Simulation summary

We ran r²SCAN on H at the Σ9 (114)[1-10] symmetric tilt grain boundary in fcc Cu (one solute atom per 1.08 nm²) (remark: this method missed its lab check) and found that its E_seg,min (from a bulk Cu interstitial site, negative if bound) is -0.11 eV.